Relaxed structures from a DFT study of the reaction Ti(CH3)Cl3* → Ti(CH3)Cl2* + Cl* on Si-terminated C54-TiSi2(111) precovered with 8.8 CH3 per nm²

They can include metastable forms and reference structures, such as a clean host or a free molecule. Learned potentials proposed many of the starting structures, and made any amorphous part.

A slab (C12H36Si48Ti24), relaxed in rev-vdW-DF2 with the first 30 atoms held:
120
Lattice="11.8869 0 0 -3.2621 11.4608 0 0 0 27.5" pbc="T T F"
Si 0.07 2.651 6
Si 6.014 2.651 6
Si 2.945 6.471 6
Si 8.889 6.471 6
Si -0.123 10.292 6
Si 5.82 10.292 6
Si 3.042 1.896 6.934
Si 8.986 1.896 6.934
Si -0.026 5.716 6.934
Si 5.917 5.716 6.934
Si 2.849 9.536 6.934
Si 8.792 9.536 6.934
Ti 5.072 0.384 7.256
Ti 11.016 0.384 7.256
Ti 2.004 4.204 7.256
Ti 7.947 4.204 7.256
Ti -1.065 8.024 7.256
Ti 4.879 8.024 7.256
Ti -0.968 3.448 8.19
Ti 4.975 3.448 8.19
Ti 1.907 7.269 8.19
Ti 7.85 7.269 8.19
Ti -1.162 11.089 8.19
Ti 4.782 11.089 8.19
Si 1.062 1.936 8.512
Si 7.005 1.936 8.512
Si 3.937 5.757 8.512
Si 9.88 5.757 8.512
Si 0.868 9.577 8.512
Si 6.812 9.577 8.512
Si 6.938 5.011 9.443
Si 3.816 8.868 9.413
Si 3.966 1.208 9.466
Si 9.924 1.218 9.462
Si 0.895 5.04 9.49
Si -2.129 8.787 9.466
Si 5.765 7.232 9.641
Si 2.902 3.455 9.716
Si 2.692 11.096 9.72
Si 8.677 11.072 9.712
Si 8.898 3.471 9.775
Si -0.075 7.263 9.838
Si -0.048 2.633 10.511
Si 5.92 2.679 10.479
Si 5.685 10.362 10.503
Si 2.87 6.489 10.565
Si -0.257 10.296 10.713
Si 8.753 6.48 10.767
Ti 4.897 4.961 10.949
Ti 7.627 8.789 11.007
Ti 1.853 8.874 11.03
Ti 7.976 1.185 11.14
Ti 2.032 1.193 11.184
Ti -1.07 4.866 11.401
Ti 4.765 8.081 11.789
Ti 4.86 0.431 11.935
Ti 10.887 0.374 11.88
Ti 1.857 4.424 11.854
Ti -1.261 7.923 11.939
Ti 7.84 4.237 11.962
Si 3.802 2.937 12.178
Si 6.641 6.472 12.183
Si -2.357 10.227 12.182
Si 3.612 10.35 12.391
Si 6.093 2.61 12.792
Si 2.494 6.988 12.798
Si 9.59 2.448 12.894
Si 0.132 2.663 12.917
Si 6.016 10.071 12.976
H 2.086 0.907 13.201
C 3.158 0.587 13.329
Si 0.704 8.523 13.32
Si 0.32 6.018 13.387
Si 9.66 5.686 13.595
H -0.17 10.986 13.626
H 8.238 7.883 13.719
H 4.873 7.586 13.829
H -1.929 8.355 13.779
H 11.414 0.138 13.99
C 6.739 5.638 13.96
C 9.227 7.524 14.032
C -2.942 10.799 13.954
H 7.269 4.661 14.087
C 3.837 7.263 14.131
C 3.035 11.022 14.134
H 5.333 0.113 14.163
H 3.459 1.187 14.207
H 5.695 5.388 14.192
H 8.522 9.943 14.488
H -2.106 11.2 14.539
H 7.038 0.242 14.567
H 8.723 1.083 14.726
C 0.77 2.622 14.742
H 4.002 6.321 14.673
H 7.138 6.309 14.734
C 9.146 2.096 14.754
H 1.669 3.249 14.837
H 3.476 8.025 14.838
H 2.893 10.162 14.802
C 6.055 9.848 14.912
H 1.041 1.601 15.036
H 9.277 7.57 15.133
H 8.385 2.764 15.176
H 6.622 8.934 15.153
C 0.66 9.049 15.172
C 0.695 5.827 15.281
H 5.037 9.717 15.304
H 0.695 10.139 15.287
H 10.01 2.067 15.433
H 0.008 2.984 15.443
C 9.679 5.072 15.423
H 1.784 5.905 15.421
H 6.523 10.691 15.438
H 10.238 4.15 15.585
H -0.292 8.704 15.607
H 0.373 4.877 15.704
H 8.644 4.898 15.752
H 1.478 8.617 15.768
H 0.228 6.628 15.866
H 10.098 5.852 16.071
